{"formula": "perovskite BaTiO3 with 1 Sr for Ba and 1 Zr for Ti in 8 formula units", "case": "one quasi-random cell, stress-free", "xc": "HSE06 on r2SCAN+rVV10 geometries", "remark": "not checked against measurements", "energy with respect to 0.875 BaTiO3 + 0.125 SrZrO3 in their perovskite phases [meV per formula unit]": -13.0}
{"formula": "O vacancy near an interface of the Hf0.5Zr0.5O2/SiO2/Si(001) stack", "case": "1.1 Å into the amorphous Hf0.5Zr0.5O2 from interface 2, the first interface of SiO2 with Hf0.5Zr0.5O2, at a site bonded to 1 Hf + 2 Zr", "xc": "HISS", "remark": "one site in one model; a metastable level in HSE06; not converged with the cell's size; a lower structure may be missing; the same calculation in HSE06 missed its lab check", "defect level (+2/+1) above EV of silicon [eV]": 1.05}
{"formula": "P-4m2 phase of GaAlAs2 in which magnesium substitutes for 12.5% of the gallium atoms (1.4×10²¹ dopants per cm³)", "case": "ordered alloy, periodic array of neutral dopants, at the undoped r2SCAN lattice, no spin-orbit coupling", "xc": "TASK on r2SCAN geometries", "remark": "not checked against measurements", "valence band maximum minus Fermi energy for the pristine crystal with an equal number of holes in the rigid-band picture [eV]": 0.296, "electronic density of states at EF from the undoped band structure, held rigid with the same number of valence band holes [per eV per cm³]": 7.4e+21}
{"formula": "reaction Rh(acac)(cod)* → Rh(cyclo[CCH2CH2CHCHCH2CH2CH])(acac)* + H* on Rh(100)", "case": "acac: acetylacetonate, cod: 1,5-cyclooctadiene", "xc": "rev-vdW-DF2", "remark": "this method missed its lab check", "barrier height from the adsorbed reactant to the transition state [eV]": 0.10, "TS energy vs. gas-phase reactant [eV]": -3.16}
{"formula": "the reaction RuF5* + H* → RuF4* + HF* on Ru(0001) precovered with 11.8 H per nm²", "case": "1.02 nm² cell", "xc": "RPBE//rev-vdW-DF2", "remark": "only an estimate, as no saddle converged; the clean surface's value is doubtful", "ΔΔE_TS (covered − clean, each vs. gas phase) [eV]": 1.83}
{"formula": "orthorhombic NiSi", "sg": "Pnma, orthorhombic", "case": "vacancy-assisted rhodium migration, on Ni's site, paired with a vacancy of Ni, axes b < a < c, rich limits set by the pure elements or spontaneous vacancies, ignoring other compounds", "xc": "PBEsol on r2SCAN geometries", "remark": "the same calculation in r2SCAN missed its lab check; diffusion in real samples may be far faster", "activation energy for diffusion including vacancy formation in the nickel-rich limit [eV]": 4.52, "activation energy for diffusion including vacancy formation in the silicon-rich limit [eV]": 3.34}
{"formula": "amorphous InGaZnO4", "case": "O atom (bonded to 2 In and 1 Ga; to 3 In and 1 Ga without the defect; 3.57 Å from the defect) at interstitial H (charge +1; as a hydroxyl; nearest metals Ga at 2.3 Å, In at 2.5 Å, Zn at 2.5 Å, In at 2.8 Å and In at 3.4 Å)", "xc": "r2SCAN", "remark": "such values missed their lab check; a learned potential made the glass; includes a lasting rearrangement of the glass", "C_Q (e²qQ/h) of ¹⁷O [MHz]": 3.47, "quadrupolar asymmetry parameter ηQ": 0.74}
{"formula": "a shorted capacitor of polar (Pca21) Hf0.5Zr0.5O2 (001) between Si-ended CoSi2(001) electrodes", "case": "8 cation planes thick, ordered alloy, fluorite-type CoSi2 strained to fit the film, abrupt single-domain model, polarization counted from cubic fluorite, with 1/2 H added for each outermost cation at its top interface, at the bottom electrode", "xc": "RPBE on r2SCAN+rVV10 geometries", "remark": "the same calculation in r2SCAN+rVV10 missed its lab check; the electrode is strained by up to 5.1%; includes any change in the interface's bonding", "change in the interfacial barrier EC − EF on ferroelectric switching (P away from minus toward the electrode) [eV]": -0.07}
{"formula": "one B atom on free-standing monolayer 1H-WS2 with one S vacancy in the upper face", "case": "where it lands from above", "xc": "r2SCAN+rVV10", "z − z_mid (height above the sheet's mid-plane) [angstrom]": 0.92, "B Bader charge [e]": -0.37, "m_B within the PAW augmentation sphere [Bohr magnetons]": 0.06, "d_min(guest B–sheet W) [angstrom]": 2.08, "maximum atomic displacement Δr_max within the membrane [angstrom]": 0.16, "total spin magnetic moment [Bohr magnetons]": 1}
{"formula": "amorphous Ga2O3", "case": "Ga atom (with a share of the trapped electrons; neighbours O at 1.89, 1.91 and 2.00 Å; nearest metal Ga at 2.54 Å; 1.4 Å from the defect) at an O vacancy (charge 0; the missing O was bonded to 3 Ga; nearest metals Ga at 1.4 Å, Ga at 1.7 Å, Ga at 2.3 Å, Ga at 3.0 Å and Ga at 3.6 Å)", "xc": "HSE06 ΔSCF on r2SCAN geometries", "remark": "not checked against measurements; a learned potential made the glass", "gallium 2p core-level binding energy minus its mean value in the film without defects [eV]": -0.54}
{"formula": "cubic Cu", "sg": "Fm-3m, cubic", "case": "cleavage along a (111) plane doped with Sn at Cu sites, 6.03 Sn per nm² or 1 per 3 primitive cells of the plane, neutral cell, cut between atomic planes 2.06 Å apart, with Sn in the crystal before cleaving", "xc": "r2SCAN", "Bader charge on Sn [e]": 0.37, "nearest Sn–Cu separation [angstrom]": 2.527}
{"formula": "K-doped tetragonal (P42/nmc) Hf0.5Zr0.5O2 with K on 6.25% of cation sites and compensating vacancies on 4.69% of O sites", "case": "stress-free, one quasi-random Hf15Zr15K2O61 cell", "xc": "LDA", "remark": "not checked against measurements; the tetragonal cell is distorted, and is tetragonal only on average", "pseudocubic short-axis length [angstrom]": 5.060, "bpc (apc ≤ bpc ≤ cpc) [angstrom]": 5.066, "longest cell edge in the pseudocubic setting [angstrom]": 5.102}
{"formula": "Al(CH3CH(CH2)CH3)2(iPr-amd) adsorbed on Al/Cu-terminated η2-CuAl(001) (axes b < c < a)", "case": "iPr-amd: N,N'-diisopropylacetamidinate", "xc": "detailed balance with unit sticking on optB88-vdW//rev-vdW-DF2", "remark": "the same calculation in rev-vdW-DF2 missed its lab check on binding energies; some starts fell apart, so it may be short-lived", "common logarithm of the desorption rate coefficient k_des in s⁻¹ at 200 °C": 4.6, "common logarithm of the desorption rate coefficient k_des in s⁻¹ at 300 °C": 7.6, "common logarithm of the desorption rate coefficient k_des in s⁻¹ at 400 °C": 9.7}
{"formula": "O vacancy plus 2 H near the a-HfO2/a-SiO2 heterointerface, model 2", "case": "1.0 Å into the amorphous HfO2 from interface 1", "xc": "r2SCAN", "remark": "one site in one model; the passivant doesn't stay bonded at the defect; this method missed its lab check", "O-H bond distance, charge state +4 [angstrom]": 1.004, "harmonic ν(O-H) at charge state +4 [cm^-1]": 2960, "anharmonic O–H stretch-mode frequency at charge state +4 [cm^-1]": 2490, "harmonic O-D stretching-mode wavenumber in the +4 charge state [cm^-1]": 2155, "ν_anh(O-D), charge +4 [cm^-1]": 1918}
{"formula": "bare (-111) surface of monoclinic HfO2", "case": "O atom (in C9H21O3Ti; bonded to C and Ti, and to Hf of the surface; one of 2 alike) of the adsorbed product of the step Ti(OiPr)4 → Ti(OiPr)3* + OiPr*, coverage 0.76 per nm²", "xc": "HSE06 ΔSCF on r2SCAN+rVV10 geometries", "remark": "not checked against measurements; the product may have lower forms", "ΔEB(O 1s) relative to O bonded to C and Ti in the free TTIP molecule [eV]": 0.59}
{"formula": "Si at the coincidence-site-lattice interface Ir(111)/bcc Ta(110)", "case": "most stable site, one solute atom per 0.77 nm², matched at 6:5 surface cells, rotated by 19.5°, Ta strained by 0.8% and -1.3%", "xc": "r2SCAN", "remark": "an idealized interface, with no sites tried inside the Ta", "shortest Si-Ir distance from the solute [angstrom]": 2.39, "shortest Si-Ta distance from the solute [angstrom]": 2.58, "Bader charge on the Si solute atom [e]": 0.99, "Si solute Voronoi volume [Å³]": 13.5}
{"formula": "the reaction NiH(tmeda)Cl* → Ni(tmeda)Cl* + H* on Al-terminated NiAl(100)", "case": "tmeda: tetramethylethylenediamine", "xc": "RPBE//rev-vdW-DF2", "barrier height from the adsorbed reactant to the transition state [eV]": 0.49}
{"formula": "amorphous In-Ga-Zn oxide (In:Ga:Zn = 2:1:2)", "case": "O atom (neighbours Ga at 1.82 Å (which has 4 O), Zn at 2.00 Å (4 O), In at 2.16 Å (5 O), In at 2.40 Å (6 O)), defect-free, quenched sample 7, 1 eV broadening, energy scale calibrated to ZnO's measured peak", "xc": "r2SCAN with half a core hole", "remark": "such values missed their lab check; a learned potential made the glass", "O K-edge XANES onset energy at σ = 0.25 Mb [eV]": 532.00, "centroid energy of the O K-edge absorption spectrum between 528 and 548 eV [eV]": 538.88, "O K-edge NEXAFS peak position (1st of 2) [eV]": 535.1, "O K-edge photoabsorption peak location (no. 2 of 2) [eV]": 538.5}
{"formula": "wurtzite AlN", "sg": "P63mc", "case": "Y on Al's site next to interstitial N, charge +3, atom: N with 2 N at 1.26 to 1.41 Å, 1 Al at 1.88 Å and 1 Y at 2.74 Å, part of the defect", "xc": "r2SCAN", "ground-state q_Bader(N) [e]": -0.41}
{"formula": "Ti", "sg": "P63/mmc", "case": "free-standing 0.46 nm thick (0001) film, 2 atomic layers", "xc": "RPBE on rescaled r2SCAN geometries", "remark": "this method missed its lab check on elements' work functions", "WF [eV]": 3.93}
{"formula": "Sr-doped tetragonal (P42/nmc) Hf0.5Zr0.5O2 with Sr on 6.25% of cation sites and compensating vacancies on 3.12% of O sites", "case": "clamped to the polar phase's (111) plane at -2% biaxial strain, in its own lowest orientation, one quasi-random Hf15Zr15Sr2O62 cell", "xc": "HSE06 on r2SCAN+rVV10 geometries", "remark": "not checked against measurements; the tetragonal cell is distorted, and is tetragonal only on average", "energy of the highest filled state with respect to the polar Pca2_1 film's, with the anions as the alignment reference [eV]": 0.07, "ΔEC relative to the polar Pca21 film (aligned at the anions) [eV]": 0.21}
{"formula": "acetic acid adsorbed on bare tetragonal SrTiO3(001), SrO-ended", "case": "coverage 0.83 per nm², intact", "xc": "r2SCAN+rVV10", "remark": "the real surface's reconstruction is left out; at best metastable, as a reacted form is lower in r2SCAN+rVV10", "adsorption energy E_ads (negative = exothermic) [eV]": -1.91}
{"formula": "perovskite BaTiO3/BaZrO3 (110) superlattice", "case": "2 and 2 cation planes in turn, stress-free", "xc": "PBEsol", "remark": "not checked against measurements", "energy with respect to 0.5 BaTiO3 + 0.5 BaZrO3 in their perovskite phases [meV per formula unit]": 23.5}
{"formula": "the reaction 1/2 [CoCl2]2(g) + 5/4 Si2H6(g) → CoSi2(s) + 1/2 SiCl4(g) + 15/4 H2(g)", "xc": "ωB97M(2) with measured sublimation enthalpies and rev-vdW-DF2's formation energy of the solid", "remark": "the same calculation in ωB97M-V missed its lab check", "change in enthalpy on reaction, ΔH, at 298 K [eV]": -3.75}
{"formula": "wurtzite-phase Al0.67Sc0.33N(0001) layer between two molybdenum (110) contacts held at the same potential", "case": "8 cation planes thick, ordered alloy with zigzag chains of the rarer cation, bcc Mo strained to fit the film, single domain, with Y in place of all the outermost cations at its top interface, polarized toward the top interface", "xc": "RPBE on r2SCAN+rVV10 geometries", "remark": "the same calculation in HSE06 missed its lab check; an interface reacted", "Φn (P pointing away from the interface) [eV]": 0.90, "electron barrier Φe at the interface with positive bound polarization charge [eV]": 1.53, "hole Schottky barrier height with polarization pointing away from the interface [eV]": 2.13, "EF − EV at the interface that the polarisation points towards [eV]": 1.50}
{"formula": "amorphous phase of In-Ga-Zn-O with 10:1:1 cation stoichiometry", "case": "O atom (bonded to 4 In; 2.87 Å from the defect) at an O vacancy with one H 2.5 Å away (charge -1; as H on metal; the missing O was bonded to 2 In and 1 Ga; the metals nearest to the vacant site are In at 1.4 Å, Ga at 1.6 Å, In at 2.2 Å, In at 3.2 Å and In at 3.5 Å)", "xc": "LAK on r2SCAN geometries", "remark": "such values missed their lab check; a learned potential made the glass; metals trap two of the electrons, and in HSE06 such forms are almost never as stable as charge +1", "C_Q (e²qQ/h) of ¹⁷O [MHz]": 2.60}
{"formula": "CH2CHCCH surface species on a Ni2Al3(10-11) slab with aluminum termination", "xc": "rev-vdW-DF2", "remark": "this method missed its lab check on binding energies", "adsorption Gibbs free energy ΔG_ads(T, p) at T = 200 °C and p = 10 Pa, harmonic approximation [eV]": -2.18, "adsorption Gibbs free energy ΔG_ads(T, p) at T = 300 °C and p = 10 Pa, harmonic approximation [eV]": -1.87, "adsorption Gibbs free energy ΔG_ads(T, p) at T = 400 °C and p = 10 Pa, harmonic approximation [eV]": -1.57}
{"formula": "Ta2N", "sg": "P-3m1", "case": "free-standing 1.17 nm thick (01-11) film, 15 atomic layers, both faces Ta-terminated and cut 0.18 Å above the next N layer, 300 K, current along [11-2-3]", "xc": "PBEsol on rescaled r2SCAN geometries", "remark": "not checked against measurements", "ballistic Landauer conductance per unit width at μ − EF = -0.2 eV [G₀/nm]": 6.97, "ballistic Landauer conductance per unit width at μ − EF = -0.1 eV [G₀/nm]": 7.47, "ballistic Landauer conductance per unit width at μ − EF = +0.1 eV [G₀/nm]": 9.22, "ballistic Landauer conductance per unit width at μ − EF = +0.2 eV [G₀/nm]": 10.7}
{"formula": "β-Si3N4(0001) terminated with 6.0 NH2 and 6.0 NH groups per nm²", "case": "reaction N-H* + Al2Me6 → N-Al2Me5* + CH4 (first ligand exchange), 1.50 nm² cell", "xc": "r2SCAN+rVV10", "pre-reaction HOMO level of the slab relative to E_vac [eV]": -4.24, "pre-reaction slab LUMO (vs. vacuum) [eV]": -0.54, "E_HOMO (slab, vs. vacuum, after reaction, any gas product removed) [eV]": -4.69, "E_LUMO of the reacted slab vs. vacuum (any gas-phase product removed) [eV]": -1.09}
{"formula": "Ga substituting for Hf near the a-HfO2/a-InGaZnO4 interface", "case": "5.9 Å into the amorphous HfO2 from interface 2, at a site bonded to 7 O", "xc": "HISS", "remark": "one site in one model; involves a charge at which the stack's own anions bond to each other; the same calculation in HSE06 missed its lab check", "U_eff (q = 0) [eV]": -1.19}
{"formula": "α-quartz GeO2", "case": "niobium replacing germanium", "xc": "HSE06", "shortest Nb–O separation, defect charge +1 [angstrom]": 1.83, "Δr(Nb) from the lattice site, q = +1 [angstrom]": 0.06, "shortest Nb–O separation, defect charge -1 [angstrom]": 1.88, "Δr(Nb) from the lattice site, q = -1 [angstrom]": 0.21}
{"formula": "reaction Mo((CH3)3CN)2(N(CH3)2)2* → Mo(CH3C(CH2)(CH3)N)((CH3)3CN)(N(CH3)2)2* + H* on Si-terminated Mo5Si3(110)", "xc": "harmonic transition-state theory on RPBE//rev-vdW-DF2", "remark": "the barrier may be too low, as DFT didn't follow the whole path", "log10 kb (s⁻¹ per site, unit coverages) at 300 °C": 12.7, "log₁₀ of the surface reaction probability per collision from the gas phase at 300 °C": -25.1}